DFT results

Within hybrid DFT (HSE06), Na₃BrI₂(001) [No. 71] (13.3 Å thick layer) is found to have a surface energy of 0.2 J/m2.
La2SeS3 [Pc] was studied in hybrid DFT (HSE06), where its calculated band gap equals 0.8 eV.
Within MACE-MPA-0 (machine-learned potential), Mg₂ScZn [No. 139] is found to have a volume of 21 Å³/atom.
Within DFT (r2SCAN), Cl substituting for Se (site 1 of 2) in a sheet of Pt3S2Se4 (1 in 12) is found to have a substitution energy of 0.5 eV.
Si-site Ge in V₄C₂Si [No. 63] (substituted fraction x = 1/6) was studied in DFT-PBEsol, where its density of states within about 0.4 eV of the Fermi level equals 0.600 states/eV per atom.
Ge substituting for C (site 1 of 3) in Nb6C3N [R3] (1 in 12) was studied in DFT (r2SCAN), where its lattice constant a equals 5.491 Å, its lattice constant c equals 15.22 Å, its mean distance from the doped site to its 6 nearest neighbours equals 2.449 Å and its change in volume per atom equals 2.962 %.
LaIr₃Rh₂ [No. 65] was studied in DFT-PBEsol, where its lattice constant a equals 5.274 Å, its lattice constant b equals 9.125 Å, its lattice constant c equals 4.294 Å, its density equals 14.81 g/cm³, its mean distance to the nearest neighbour equals 2.699 Å and its mean distance from Ir to its 8 nearest neighbours equals 2.634 Å.
The (100) surface of CaRhIrSn2 [P4/nmm] (8.8 Å film) was studied in r2SCAN+rVV10, where its density of states within about 0.2 eV of the Fermi level equals 0.474 states/eV per atom.